DFT results

Compound & Symmetry & Functional & Result \\
\hline
Ge$_{3}$C & P$\bar{4}$m2 & MACE-MPA-0 (machine-learned potential) & highest Gamma-point phonon wavenumber of the calculated cell 478.2 cm-1; mixing enthalpy (reference states: Ge and C, both in space group Fd$\bar{3}$m) 417.9 meV/atom \\
LiSbO3 & R-3 & PBE & highest Gamma-point phonon wavenumber of the calculated cell 620.1 cm-1 \\